In the lab, Si (Fd-3m) shows a surface energy of 1.24 J/m² (single crystal, solid-vapour). Within r2SCAN, the (11-20) facet of hexagonal diamond Si is found to have a surface energy of 1.45 J/m².

TiNbC2 (space group I41/amd) was studied in r2SCAN, where its root-mean-square Fermi velocity equals 6.86 10⁵ m/s, its plasma frequency along a equals 6.01 eV, its plasma frequency along b equals 6.01 eV and its plasma frequency along c equals 4.28 eV.

Within r2SCAN, ScOs₂Ga (space group Fm-3m, no. 225) is found to have a density of 13.65 g/cm³, an energy above competing phases of 327 meV/atom, a cohesive energy of 5.89 eV/atom and a states at Fermi level of 1.06 per eV per atom.

FeNi₂Zn (space group P4/mmm, no. 123) was studied in phonons alone in PBEsol, with the spins held in order, at 300 K, where its phonon-limited resistivity at 300 K equals 4.38 μΩ cm and its phonon-limited mean free path of electrons at 300 K equals 28.6 nm.

Rb₃TlRe₄Se₁₀ (space group R3, no. 146) was studied in r2SCAN+rVV10, where its bulk modulus equals 23 GPa.

Li₃BC₂ (space group C2/m, no. 12) was studied in vdW-DF-cx, where its computed band gap equals 0.00 eV.

Within r2SCAN, NdAu2Al2 (space group P4/nmm) is found to have a phonon-limited resistivity at 300 K along the best direction in r2SCAN of 18.18 μΩ cm, a ratio of the highest to the lowest resistivity by direction in r2SCAN of 1.62, a phonon-limited resistivity at 77 K by Ziman's formula in r2SCAN of 4.00 μΩ cm, a rise of the phonon-limited resistivity with temperature at 300 K in r2SCAN of 0.355 % per K, a Drude lifetime of the electrons at 300 K of 8.4 fs and a plasma energy in r2SCAN of 5.30 eV.

Within r2SCAN, MgPtO₃ (space group R3c, no. 161) (temperature: 300) is found to have a lattice thermal conductivity along c at 300 K by the Boltzmann equation in r2SCAN of 45.52 W/(m K).